At the r2SCAN+rVV10 shifted to the HSE06 gap level, C₁₂H₉CoO₄ (C2/c, #15) shows an onset of direct absorption at 1 per μm of 4.20 eV, a theoretical onset above band gap of 0.10 eV, an onset of direct absorption at 10 per μm of 4.75 eV, a direct absorption at 589 nm of 0.00 per μm and an efficiency of an ideal solar cell 0.5 μm thick by direct absorption of 0.0 %.
At the r2SCAN shifted to the HSE06 gap level, K₂VO₂F₃ (Pnma, #62) shows an onset of direct absorption at 1 per μm of 5.10 eV, a theoretical onset above band gap of 0.30 eV, an onset of direct absorption at 10 per μm of 5.14 eV, a direct absorption at 589 nm of 0.00 per μm and an efficiency of an ideal solar cell 0.5 μm thick by direct absorption of 0.0 %.